First-principles data

Within HSE06+D3, hexagonal titanium oxydichloride (TiOCl2) (P63/mmc) is found to have a magnetic moment per atom of 0.0 μ_B/atom. Within DFT (r2SCAN), trigonal Sc2WC3 (P3112) is found to have a magnetic moment per atom of 0.0 μ_B/atom. zinc-blende gallium nitride was studied in DFT (r2SCAN), where its magnetic moment per atom equals 0.0 μ_B/atom. Within DFT (r2SCAN), cuspidine-type Gd4Ga2O9 (remark: the magnetic order is undecided) is found to have a magnetic moment per atom of 0.0 μ_B/atom. trigonal Ca2LaN2 (P-3m1) was studied in vdW-DF-cx, where its magnetic moment per atom equals 0.0 μ_B/atom. monoclinic cerium(III) vanadium(III) oxide (CeVO3) (P21/m) was studied in r2SCAN+U (remark: the magnetic order is undecided), where its magnetic moment per atom equals 0.1 μ_B/atom. Within DFT (r2SCAN), tetragonal BeTa2SiO8 (I-4m2) is found to have a magnetic moment per atom of 0.0 μ_B/atom. hexagonal LaHg2 (P6/mmm) was studied in DFT (r2SCAN), where its magnetic moment per atom equals 0.1 μ_B/atom. orthorhombic TiV2B2N (Pmmn) was studied in DFT (r2SCAN), where its magnetic moment per atom equals 0.0 μ_B/atom. Within DFT (r2SCAN), HgTe3 (C2) is found to have a magnetic moment per atom of 0.0 μ_B/atom. rhombohedral ScHf2B2N2 (R-3m) was studied in optB86b-vdW, where its magnetic moment per atom equals 0.0 μ_B/atom. monoclinic Na2PbNiO4 (C2/m) was studied in r2SCAN+U (remark: the magnetic order is undecided), where its magnetic moment per atom equals 0.0 μ_B/atom. orthorhombic MgZr2N3 (Pnma) was studied in DFT (r2SCAN), where its magnetic moment per atom equals 0.0 μ_B/atom. monoclinic NaAgAl2O4 (P21) was studied in r2SCAN+rVV10, where its magnetic moment per atom equals 0.0 μ_B/atom. Sr2Y4Bi3O4Te (P4/mmm) was studied in DFT (r2SCAN), where its magnetic moment per atom equals 0.0 μ_B/atom. monoclinic LiPdF5 (C2/c) was studied in DFT (r2SCAN), where its magnetic moment per atom equals 0.0 μ_B/atom.